We ran r2SCAN on an O atom (bonded to 2 Ga and 1 Zn; 2.82 Å from the defect) at an O vacancy (charge 0; the missing O was bonded to 1 Ga and 3 Zn; nearest metals Ga at 1.4 Å, Zn at 1.6 Å, Zn at 2.2 Å, Zn at 2.3 Å and Zn at 3.2 Å) in amorphous Ga-Zn oxide (Ga:Zn = 1:2) (remark: such values missed their lab check; a learned potential made the glass) and found that its quadrupole coupling C_Q of ¹⁷O is 4.60 MHz and its field-gradient asymmetry η is 0.55.
We ran PBEsol on the band of the antisymmetric Ru-C stretch of C bonded to O and Ru (one mode per cell) at the reacting site after the step O-H* + RuCpEt(CO)2 → O-Ru(C5H5)(CO)2* + C2H6 on (101)-oriented alpha-cristobalite SiO2 with 4.9 Q3 Si-OH surface sites per nm² (1.6 nm² cell) (remark: such values missed their lab check in r2SCAN+rVV10; the product may have lower forms) and found that its harmonic wavenumber is 508 cm-1.
We ran PBEsol on HSE06 geometries on the (S_N + C_N) complex in AlN (charge +1, spin 1/2, about Cs symmetry, nucleus: N with 4 Al at 1.87 to 1.90 Å, 3.07 Å from the atom with the most spin, mean of 2 alike) and found that its isotropic ¹⁴N hyperfine coupling a is 3.88 MHz, its axial ¹⁴N hyperfine coupling b (A∥ = a + 2b) is 2.59 MHz, its quadrupole coupling eQVzz/h of ¹⁴N is -0.16 MHz and its net spin on the atom (in its Voronoi cell) is 0.049 electrons.
We ran HISS on V_O + H near the interface of a-SiO2 on a-InGaZnO4 (model 2) (5.7 Å into the amorphous SiO2 from interface 1) (remark: one site in one model; a nearby site is lower; a lower state of another sort isn't counted; not checked against measurements) and found that its binding energy (positive if bound) relative to a free H atom (charge 0 before and after) is 1.13 eV and its binding energy (positive if bound) relative to a free H atom (Fermi level at the CBM of amorphous InGaZnO4) is 1.33 eV.
We ran ωB97M-V/SMD//B3LYP-D4 on Ti-O cleavage by aqueous HO2⁻ (O-O bond preserved) in a Ti(OH)3-OTi(OH)3 cluster representing TiO2 (3 further explicit waters, etchant at 1 mol/L, a path on which the metal first binds the new group) (remark: this method missed its lab check; in ωB97M-V/SMD it lies below a neighboring minimum, so is no barrier from that side; includes the metal's uptake of water; the metal may hold too few waters; forms with a further bridge, which can be much lower, were left out) and found that its Gibbs energy of the third transition state relative to the separated reactants (H transfer, 25 °C) is -49.8 kJ/mol.
We ran harmonic transition-state theory on r2SCAN+rVV10//rev-vdW-DF2 on the splitting of surface-bound Si2H6 into adsorbed SiH3SiH2 and one hydrogen adatom on the silicon-terminated (10-12) face of NbSi2 precovered with 9.1 chlorine atoms per square nanometer (1.53 nm² cell) (remark: the same calculation in rev-vdW-DF2 missed its lab check on clean surfaces' barriers; the layer has a lower arrangement that the search missed; the surface itself rearranges; counts from the reactant's rearranged layer; the top may be too high, as its layer is in a higher form than the reactant's; the search may have missed a lower arrangement of the layer; may include a further rebuilding of the surface; the barrier may be far too high, as the top wasn't joined to the reactant; getting through the layer probably has a higher barrier; no saddle, as the path falls straight to the products) and found that its log10 of the reaction probability per collision from the gas (300 °C, if the layer doesn't block it) is -11.2.
When an Ir_Zr center in monoclinic ZrO2 (space group P2_1/c, no. 14) (charge 0, spin 1/2, about C1 symmetry, nucleus: O with 1 Ir at 2.07 Å and 3 Zr at 2.19 to 2.32 Å, 2.07 Å from the atom with the most spin) is calculated with DD-PBE0 on HSE06 geometries, the isotropic ¹⁷O hyperfine coupling a is -10.4 MHz, the axial ¹⁷O hyperfine coupling b (A∥ = a + 2b) is -8.59 MHz, the quadrupole coupling eQVzz/h of ¹⁷O is -4.22 MHz and the net spin on the atom (in its Voronoi cell) is 0.049 electrons.
We ran LDA on zinc blende ZnO with Ge on 2.08% of the cation sites and compensating vacancies on 2.08% of the cation sites (stress-free, one quasi-random Zn46GeO48 cell) (remark: not checked against measurements) and found that its lattice constant a is 4.491 Å.
We ran r2SCAN ΔSCF on HSE06 geometries on an O atom (bonded to 2 Zn at 1.97 to 2.29 Å and 2 In at 2.14 to 2.21 Å; 2.6 Å from the defect's centre; 3.2 Å into the amorphous In3GaZn2O8 from the interface) at an O vacancy (charge 0; 5.2 Å into the amorphous In3GaZn2O8 from the interface) in a stack of amorphous Al2O3 on amorphous In3GaZn2O8 (remark: atoms' shifts narrowly missed their lab check; one small model of the interface) and found that its core-level O 1s binding-energy shift (relative to the mean line inside the amorphous In3GaZn2O8 without the defect) is -0.24 eV.
We ran transition-state theory on r2SCAN+rVV10 on W/Ru(2 ML)/Ir(111) (single adatom, pseudomorphic film) (remark: not checked against measurements; the program warned about an electronic state; the added element's arrangement is assumed) and found that its rate per path of hopping in the easiest direction (25 °C) is 120 s⁻¹, its rate per path of hopping in the easiest direction (100 °C) is 14000 s⁻¹, its rate per path of hopping in the easiest direction (250 °C) is 3.1e+06 s⁻¹ and its rate per path of hopping in the easiest direction (400 °C) is 6.4e+07 s⁻¹.
When the reaction CH3CH2OH* → CH3CHOH* + H* on Ru(0001) precovered with 1.9 (MeCp) per nm² (1.59 nm² cell) is calculated with optB88-vdW//rev-vdW-DF2 (remark: the same calculation in rev-vdW-DF2 missed its lab check on clean surfaces' barriers; the clean surface's cell may differ in width), the energy of the transition state less that on the clean surface, both relative to the gas is 0.30 eV.
We ran HSE06 on the (H_i + Si_Al) complex in alpha-Al2O3 (space group R-3c, no. 167) (net spin 1 μB at charge -1 and 0 μB at charge -2, in a metastable form at charge -1) (remark: it has rearranged away from the named sites) and found that its transition level above valence band (-1/-2) is 6.43 eV and its transition level below conduction band (-1/-2) is 1.69 eV.